DFT results

1. Ga2TeS [P-6m2], P3m1 order with 0% unlike pairs: DD-RSH-CAM (remark: doubtful: a label or description may not fit the structure that was computed) calculated band gap 1.5 eV
2. CsIn4I5 [R-3m, no. 166]: LAK (remark: doubtful: it includes the strain energy of another functional's geometry) energy of formation -1.0 eV/atom
3. Pb5CdSe3S3 [P4/mmm]: LDA lowest optical phonon at the zone centre (negative if imaginary) 19.74 cm⁻¹
4. ordered Al2Te1.5Se1.5 [Cm, no. 8], lattice parameters set to Al4Te3S3 values: HSE06 calculated band gap 2.8 eV
5. Zr2WReS8 [Pmm2, no. 25]: r²SCAN+D3(BJ) volume 20 Å³/atom
6. Cd4SeTeS2 [Amm2], -0.8% biaxial strain in the (100) plane: Stillinger-Weber (force field) energy relative to the unstrained cell 1.227 meV/atom, mean in-plane stress, positive in tension -0.886 GPa
7. NpS2 [P4/nmm, no. 129]: r²SCAN+SOC net moment 1.2 μB/atom
8. Fe4Pd3Ni [I4/mmm, no. 139]: GGA-PBEsol density 9.898 g/cm³, mean distance to the nearest neighbour 2.587 Å, lattice constant a 3.699 Å, lattice constant c 14.74 Å, mean distance from the Pd site to its 12 nearest neighbours 2.620 Å
9. HfPd4Ga3 [R-3m, no. 166]: PET-OMAD-S (machine-learned potential) shear modulus (Hill average) 29.33 GPa, Young's modulus (Hill average) 82.51 GPa, elastic constant C11 212.4 GPa, elastic constant C12 124.5 GPa, elastic constant C13 122.6 GPa, elastic constant C33 172.1 GPa
10. Hg3ZnS2Se2 [Cmm2, no. 35], -3% [100] uniaxial strain: Stillinger-Weber (force field) energy relative to the unstrained cell 4.054 meV/atom, uniaxial stress, positive in tension -1.511 GPa
11. CdHg2S2Se [Cmc2_1, no. 36], under 3 GPa pressure: HSE06 calculated band gap 0.9 eV
12. Cu4Al2InBS8 [C2, no. 5], biaxial ε∥ = +0.5%, (001) plane: GGA-PBEsol volume 18 Å³/atom
13. Mg3NbIr4 [P4/mmm]: HSE06 calculated band gap 0.0 eV
14. Cd2Zn4S5Te [P3, no. 143], biaxial ε∥ = -4.5%, (0001) plane: Stillinger-Weber (force field) volume 22 Å³/atom
15. Ba4Hf3O10 [I4/mmm], -3% uniaxial strain along [001]: GGA-PBEsol uniaxial stress, positive in tension -7.965 GPa
16. La3CuSnSe7 [P63], +2% biaxial strain in the (0001) plane: PET-OMAD-S (machine-learned potential) volume 26 Å³/atom
17. MnFeIn [Pnma]: SevenNet-l3i5 (machine-learned potential) (remark: doubtful: it relaxed to a cell whose proportions differ from the given one's by over 8%) lowest optical phonon at the zone centre (negative if imaginary) 44.50 cm⁻¹
18. SrIn2O4 [Ama2], +1.5% biaxial strain in the (001) plane, other dimensions held: r²SCAN calculated smallest direct gap 1.816 eV; vs measured: unstrained SrIn2O4 (tunnel structure, Pnma): band gap 3.6 eV
19. MgMnCu4Zn2 [P4/mmm, no. 123], biaxial ε∥ = -3%, (100) plane: PBEsol+DMFT largest lasting moment of a d shell in the paramagnet 3.236 μB, largest instantaneous moment of a d shell 3.411 μB
20. ordered TaW0.25Mo0.75 [C2/m, no. 12]: r²SCAN energy of formation -0.2 eV/atom
21. Rb2PdH6 [Fm-3m, no. 225], biaxial ε∥ = +1%, (001) plane: HSE06 density 2.944 g/cm³, mean distance to the nearest neighbour 1.949 Å, shortest distance from Pd to its first shell of neighbours 1.625 Å, longest distance from Pd to its first shell of neighbours 1.625 Å, strain normal to the (001) plane -0.763 %
22. K2CaTiSe4 [P-1, no. 2], ordered variant in P-1: PET-OMat-S (machine-learned potential) volume 27 Å³/atom
23. ordered AlTe0.5Se0.5, sheet: GW (G0W0 from HSE06) calculated smallest direct gap 3.845 eV
24. Ba2SrAu3In9 [Fmm2, no. 42]: HSE06 calculated band gap 0.0 eV
25. C5H10N2Se2 [C2/c, no. 15]: HSE06+D3 calculated band gap 3.7 eV
26. Ru2PdSi2 [P4/mbm, no. 127]: GGA-PBEsol volume 13 Å³/atom
27. Ba2SnSb2 [Immm, no. 71]: MACE-MPA-0 (machine-learned potential) lowest optical phonon at the zone centre (negative if imaginary) 45.40 cm⁻¹
28. SrMnCdP [P4/nmm, no. 129], lattice parameters set to SrMnZnP values: HSE06 calculated band gap 0.0 eV
29. TiHfCN [P4/mmm, no. 123]: PET-OMAD-S (machine-learned potential) lowest optical phonon at the zone centre (negative if imaginary) 219.8 cm⁻¹
30. W2Ta2C3 [C2/m, no. 12]: HSE06 density of states within about 0.2 eV of the Fermi level 0.245 states/eV per atom, shear modulus (Hill average) 178.4 GPa, Young's modulus (Hill average) 453.4 GPa, Poisson's ratio (Hill average) 0.271, longitudinal speed of sound in a polycrystal 6.028 km/s, transverse speed of sound in a polycrystal 3.381 km/s
31. InAlSbAs [Pmm2, no. 25], lattice parameters set to InGaSbAs values: TASK calculated band gap 1.2 eV
32. Cd2Zn3S2Te3 [R3m, no. 160], biaxial ε∥ = +1%, (0001) plane: GGA-PBEsol energy relative to the unstrained cell 1.359 meV/atom, mean in-plane stress, positive in tension 0.924 GPa